Calculated properties

amorphous InGaZnO4 (cooled at 270 K/ps), O atom (bonded to 1 In and 3 Zn; 2.56 Å from the defect) at an O vacancy (charge +2; the missing O was bonded to 1 In, 2 Ga and 1 Zn; nearest metals Ga at 2.1 Å, In at 2.2 Å, Ga at 2.3 Å, Zn at 2.4 Å and Ga at 3.6 Å); DFT-r2SCAN (remark: not checked against measurements; a learned potential made the glass; without the cell's charged background, about 0.2 eV higher per unit of positive charge; with the core hole its sign may differ); initial-state contribution to the O 1s binding energy shift from the average over O atoms in the defect-free film: 0.21 eV; initial-state O 1s core-level binding energy shift relative to the same atom in the defect-free structure: 0.57 eV